Simulation summary

Formula; Space group; System; Functional; Lattice thermal conductivity within one 100 nm grain (a) [W/(m K)]; Lattice thermal conductivity within one 100 nm grain (b) [W/(m K)]; Lattice thermal conductivity within one 100 nm grain (c) [W/(m K)]
LiZn(CO₃)(OH); Pmn2₁; at T = 300 K; r2SCAN; 7.5; 4.4; 3.0
Ba₂PbB₆O₁₂; R3̄c; at T = 300 K; r2SCAN; 1.2; 1.2; 1.0